HSE06 gives the barium strontium copper oxide BaSr2Cu3O6 (space group C2/m, no. 12) a ΔEf of -1.61 eV/atom.